## Co3NiPt5 in I4mm, (107) surface
r²SCAN results
surface energy: 1.9 J/m²

## Pt4Mg2As (001) surface in P4/mmm, No. 123, another cut
r²SCAN results
surface energy: 0.9 J/m²

## Li7MgBi in P3m1, (20-23) surface
r2SCAN+rVV10 results
surface energy: 0.7 J/m²

## AlGaMgO4 (110) surface in Imma, No. 74
r²SCAN results
surface energy: 1.6 J/m²

## Pr2NiSb2 in I-42d, (105) surface, no spin
r2SCAN+rVV10 results
surface energy: 1.2 J/m²

## divanadium pentoxide (001) surface in Pnma, No. 62
r2SCAN+rVV10 results
surface energy: 0.2 J/m²

## ordered KIn0.5Ga0.5S2 (001) surface in C2/c, No. 15
r²SCAN results
surface energy: 0.3 J/m²

## Li2Ca6Mg3ZrS12 in C2, (131) surface
r2SCAN+rVV10 results
surface energy: 0.6 J/m²

## LaNi4Si in Cmmm, (131) surface, no spin
r²SCAN results
surface energy: 1.6 J/m²

## Co3Be2Al in P-3m1, (0001) surface, no spin
r²SCAN results
surface energy: 3.3 J/m²

## KSnP in P63mc, (0001) surface
r²SCAN results
remark: may be polar
surface energy: 0.4 J/m²

## double perovskite caesium sodium bismuth chloride (100) surface
r2SCAN+rVV10 results
surface energy: 0.3 J/m²

## Mg2NdSbO6 (10-14) surface in R-3, No. 148
r²SCAN results
surface energy: 1.4 J/m²

## GdAg11AlAs3Se16 in Pm, (10-2) surface
r2SCAN+rVV10 results
remark: perhaps lowered by a distortion
surface energy: 0.4 J/m²

## Sr2Na3SbO6 (010) surface in Fddd, No. 70
r²SCAN results
surface energy: 0.6 J/m²

## Pt3W (011) surface in Pmmn, No. 59
r²SCAN results
surface energy: 2.3 J/m²

## AlTa2Ti2C3 (10-10) surface in P6_3mc, No. 186
r²SCAN results
surface energy: 2.1 J/m²

## Mo6Ni6C in Fd-3m, (211) surface, no spin
r²SCAN results
surface energy: 3.0 J/m²

## Hf22UMgO24N16 (101) surface in P1, No. 1
r²SCAN results
remark: may be polar
surface energy: 1.4 J/m²

## lanthanum monosilicate (100) surface in P2_1/c, No. 14
r²SCAN results
surface energy: 0.9 J/m²

## AuAg32Li8F39 (110) surface in P4, No. 75
r²SCAN results
surface energy: 0.5 J/m²

## 4H-gallium monoarsenide (11-20) surface
r²SCAN results
surface energy: 0.7 J/m²
experimental value: GaAs (F-43m): surface energy 0.76 J/m² ((110) face, fracture surface energy)

## La2BaTe4 (112) surface in I-42d, No. 122
r2SCAN+rVV10 results
surface energy: 0.7 J/m²

## Sc5Ta2N8 in C2/m, (111) surface
r²SCAN results
surface energy: 1.6 J/m²

## TaMg2La2Sr2SbO12 (010) surface in P2_1, No. 4
r²SCAN results
surface energy: 1.5 J/m²

## In3Te2Se (001) surface in I4/mmm, No. 139
r2SCAN+rVV10 results
surface energy: 0.3 J/m²

## KTiO4H3 (0001) surface in R-3c, No. 167
r²SCAN results
surface energy: 0.3 J/m²

## Tl2Ba5Mn5S12O48 (101) surface in P1, No. 1
r2SCAN+U results
surface energy: 0.4 J/m²

## GaSc2Te (20-21) surface in P6_3/mmc, No. 194
r²SCAN results
surface energy: 1.0 J/m²

## Zr2KN3 (112) surface in I4/mmm, No. 139
r²SCAN results
surface energy: 1.6 J/m²

## ordered Ni2Ge0.5Si0.5 (120) surface in Pmn2_1, No. 31, no spin
r²SCAN results
surface energy: 1.6 J/m²

## ThSc8Ca3O16 (001) surface in Pmn2_1, No. 31
r²SCAN results
surface energy: 1.2 J/m²